Simulation summary

V_C near the interface of SiO2 on the polar faces of 4H-SiC, z = 0.6 Å on the 4H-SiC side of interface 2 (C-face (000-1) 4H-SiC against SiO2), bonded to 4 Si atoms / HISS (remark: one site in one model; shallow levels aren't counted; the defect moves or rebonds away from this site) / stable charge state q at EF = EV (4H-SiC) 2 e / stable charge state for EF at the 4H-SiC conduction band minimum -2 e